Calculated properties

Within PET-OMAD-S (machine-learned potential), Ta3Ti2C3Si2 (space group R3m) (remark: without LO-TO splitting) is found to have a highest phonon wavenumber at q = 0 (without LO–TO splitting) of 675 cm-1.